Simulation summary

2H-tungsten diselenide [P6_3/mmc, #194], (0001)-plane biaxial strain: +1.6% by PBE+D3(BJ) → energy relative to the unstrained cell 7.001 meV/atom, mean in-plane stress, positive in tension 3.508 GPa
Ta3VO10 [Amm2, #38], (001)-plane biaxial strain: -0.8% by PET-OMAD-S (machine-learned potential) → energy relative to the unstrained cell 1.110 meV/atom, mean in-plane stress, positive in tension -1.366 GPa
HfZrGe2O8 [P2, #3], sheared by +2.25% between the [010] and [001] axes by DFT-PBEsol → energy relative to the unstrained cell 0.550 meV/atom, shear stress 0.724 GPa
AgAsO3 [C2/c, #15], sheared by +5.4% between the [100] and [010] axes by PBE+D4 (remark: doubtful: it includes the strain energy of another functional's geometry) → energy relative to the unstrained cell 0.743 meV/atom